DFT-r2SCAN gives cubic LiSrLaTeO6 [F-43m, cubic] a valence-band separation Ev1 − Ev2 of 0.00 eV.